First-principles data

RPA@PBEsol predicts that tetragonal Al2 Co3 Nb1 (space group #123) (remark: doubtful: it includes the strain energy of another functional's geometry) has a formation energy from the elements of -0.36 eV atom⁻¹. LAK gives tetragonal Al1 Mn3 Ta2 (space group #123) a calculated band-gap energy of 0.00 eV. HSE06 gives TaAu6Sb (space group P4/mmm) a lowest Γ-point phonon frequency excluding acoustic modes (imaginary reported as negative) of 36.65 1/cm. r2SCAN gives MgCdHg4S2Se4 (space group P1) a formation energy from the elements of -0.54 eV atom⁻¹. HSE06+D3(BJ) gives monoclinic C₁₀H₈BrN₃O₂ (space group #11) (+1% isotropic strain within the (001) plane) a calculated band-gap energy of 3.36 eV. MACE-MPA-0 (machine-learned potential) gives Ta3CaN (space group Cmcm) a mean atomic volume of 16.9 Å^3/atom. vdW-DF-cx predicts that NaLiSn4Cl10 (space group I422) (at 6 GPa) has a calculated band-gap energy of 2.57 eV. MACE-MPA-0 (machine-learned potential) predicts that In2MnZnF6 (space group Fm-3m) (-2% uniaxial strain along [110]) has a mean atomic volume of 15.5 Å^3/atom. B3LYP gives monoclinic Ag3 F7 Ti1 (space group #8) a calculated band-gap energy of 3.19 eV. B3LYP predicts that orthorhombic Ag1 Al2 Cu1 Se4 (space group #38) (remark: doubtful: it includes the strain energy of another functional's geometry) has a total-energy difference E − E(ordered I4̄2m) of 8.279 meV/atom. HSE06 predicts that VMo2Si3C6 (space group P3m1) (+2% uniaxial strain along [1-100]) has an electronic density of states near the Fermi level (within about 0.4 eV) of 0.200 states/eV per atom. N12-SX gives orthorhombic Br1 Cr1 I2 (space group #63) (remark: not the ground state) a largest on-site spin moment of 2.855 μ_B.